lithium metaborate [I-42d] (temperature: 900, bands: hse06, doping: 19) was studied in Boltzmann transport at a constant relaxation time (r2SCAN's bands fitted to HSE06's, with spin-orbit coupling), where its CRTA Seebeck coefficient α at 900 K for 10¹⁹ cm⁻³ electron doping equals -356 μV/K, its electron conductivity effective mass at 900 K and a carrier concentration of 10¹⁹ cm⁻³ equals 0.54 mₑ, its electron Fermi-surface complexity factor (carrier density 10¹⁹ cm⁻³, T = 900 K) equals 1.0, its power factor S²σ at optimal electron doping at 900 K for a relaxation time of 10 fs equals 15.7 μW/(cm K²), its maximum n-type power factor along the best axis at 900 K (τ = 10 fs) equals 17.9 μW/(cm K²) and its n-type power factor anisotropy at 900 K (best-axis peak over worst-axis value at the same doping) equals 1.2.

chalcopyrite silver gallium ditelluride (temperature: 900, bands: hse06, doping: 19) was studied in Boltzmann transport at a constant relaxation time (r2SCAN's bands fitted to HSE06's, with spin-orbit coupling), where its CRTA Seebeck coefficient α at 900 K for 10¹⁹ cm⁻³ electron doping equals -179 μV/K, its electron conductivity effective mass at 900 K and a carrier concentration of 10¹⁹ cm⁻³ equals 0.16 mₑ, its electron Fermi-surface complexity factor (carrier density 10¹⁹ cm⁻³, T = 900 K) equals 0.7, its power factor S²σ at optimal electron doping at 900 K for a relaxation time of 10 fs equals 15.2 μW/(cm K²), its maximum n-type power factor along the best axis at 900 K (τ = 10 fs) equals 18.4 μW/(cm K²) and its n-type power factor anisotropy at 900 K (best-axis peak over worst-axis value at the same doping) equals 2.0.

BiSc3S6 [P21/m] (temperature: 900, bands: hse06, doping: 19) was studied in Boltzmann transport at a constant relaxation time (r2SCAN's bands fitted to HSE06's, with spin-orbit coupling), where its CRTA Seebeck coefficient α at 900 K for 10¹⁹ cm⁻³ electron doping equals -477 μV/K, its electron conductivity effective mass at 900 K and a carrier concentration of 10¹⁹ cm⁻³ equals 3.25 mₑ, its electron Fermi-surface complexity factor (carrier density 10¹⁹ cm⁻³, T = 900 K) equals 0.3, its power factor S²σ at optimal electron doping at 900 K for a relaxation time of 10 fs equals 8.0 μW/(cm K²), its maximum n-type power factor along the best axis at 900 K (τ = 10 fs) equals 19.6 μW/(cm K²) and its n-type power factor anisotropy at 900 K (best-axis peak over worst-axis value at the same doping) equals 10.9.

copper aluminium ditelluride [I-42d] (temperature: 900, bands: hse06, doping: 19) was studied in Boltzmann transport at a constant relaxation time (r2SCAN's bands fitted to HSE06's, with spin-orbit coupling), where its CRTA Seebeck coefficient α at 900 K for 10¹⁹ cm⁻³ electron doping equals -511 μV/K, its electron conductivity effective mass at 900 K and a carrier concentration of 10¹⁹ cm⁻³ equals 0.45 mₑ, its electron Fermi-surface complexity factor (carrier density 10¹⁹ cm⁻³, T = 900 K) equals 7.8, its power factor S²σ at optimal electron doping at 900 K for a relaxation time of 10 fs equals 122.6 μW/(cm K²), its maximum n-type power factor along the best axis at 900 K (τ = 10 fs) equals 134.6 μW/(cm K²) and its n-type power factor anisotropy at 900 K (best-axis peak over worst-axis value at the same doping) equals 1.4.